Calculated properties

LuNiAs (P63/mmc), non-spin-polarized by r2SCAN => crystallographic density Dx 9.96 g/cm^3, cohesion energy 5.03 eV atom⁻¹, electronic DOS g(EF) 0.38 per eV per atom
Cs2NiO2(O2) (C2/m) by r²SCAN+U => crystallographic density Dx 3.13 g/cm^3, formation energy with respect to competing phases 73 meV/atom